Calculated properties

formula & symmetry & case & functional & computed energy band gap [eV] \\
\hline
FeCoPdMn & Pmmm & - & GGA-PBEsol & 0.00 \\
Ir2B3 & C2/m & - & RPBE & 0.00 \\
Bi3Te2S & P-3m1 & -0.8% (0001) biaxial strain & PBE+D3(BJ) & 0.00 \\
La2NiSnO6 & P4/mmm & pressurized to 6 GPa & GGA-PBE & 0.00 \\